We ran PBEsol on Mn$_{2}$PtPd (No. 47) (remark: not the ground state) and found that its volume is 15 Å³/atom.